Simulation summary

## Pd3Au2Ga2 (C2/m), -3% uniaxial strain along [001], other dimensions held
r2SCAN results
average nearest-neighbor distance ⟨dNN⟩: 2.591 Å
minimum distance from Pd to its nearest neighbors: 2.494 Å
longest Pd bond length in the first coordination shell: 2.945 Å

## WMoNi2 (P4/mmm), on the lattice of WMoRu2
r2SCAN results
average nearest-neighbor distance ⟨dNN⟩: 2.728 Å
⟨dNN⟩ (Ni site, 12-fold coordination): 2.750 Å

## SnSSe (R3m, rhombohedral), on the lattice of WSSe
rVV10 results
remark: doubtful: a control may not isolate what it is meant to, or may not be quite as described
average nearest-neighbor distance ⟨dNN⟩: 2.595 Å
⟨dNN⟩ (Sn site, 6-fold coordination): 2.844 Å

## Ti3MoSe6 (R-3, rhombohedral), on the lattice of Zr3MoSe6
r2SCAN results
average nearest-neighbor distance ⟨dNN⟩: 2.596 Å
Ti-site bond distance averaged over the first neighbor shell: 2.678 Å